Computed values

## gas-phase reaction between TaCl5 and GeH3 yielding TaCl4 and GeH3Cl by abstraction
ωB97X-D3(BJ) results
entropy of the doublet transition state relative to the separated reactants at 298 K and 1 bar: -156.9 J/(mol K)
vibrational zero-point component of Δ‡H on the doublet PES referenced to the separated reactants: 8.6 kJ mol⁻¹

## reaction of SiBr4 with SiHCl3 to form SiBr3SiCl3 and HBr in the gas phase
ωB97X-D3(BJ) results
ΔS‡ (298 K, 1 bar, singlet path, vs. separated reactants): -159.5 J/(mol K)
ΔZPE‡ (singlet, relative to separated reactants): -6.4 kJ mol⁻¹